Al3InAs3P (Amm2, no. 38), [100]–[001] shear strain: +3% by DFT-r2SCAN → median energy of optical transitions 4.716 eV, strain energy per atom 3.502 meV atom⁻¹, τ 1.589 GPa
Ir3MnNb2 (Cmmm, no. 65), FM configuration by DFT-HSE06 → magnetic moment 0.33 μB/atom
scheelite-type MoBaO4, -1.5% uniaxial deformation along [100] by PET-MAD-S 1.6 (machine-learned potential) → strain energy per atom 0.606 meV atom⁻¹, σ_uniaxial (tensile > 0) -0.754 GPa
C14H14N4O6 (P-1, no. 2), at p = 4.5 GPa by RS-DDH → calculated band-gap energy 4.55 eV